With DFT-PBEsol, we obtain for Hf3 O8 Zr1 (I-42m, #121) (remark: doubtful: it includes the strain energy of another functional's geometry) an enthalpy of mixing ΔH_mix from the P42/nmc end members ZrO2 and HfO2 of 0.170 meV atom⁻¹. With DFT-r2SCAN, we obtain for Hf1 O8 Zr3 (I-42m, #121) (remark: doubtful: it includes the strain energy of another functional's geometry) an enthalpy of mixing ΔH_mix from the P42/nmc end members ZrO2 and HfO2 of 0.799 meV atom⁻¹.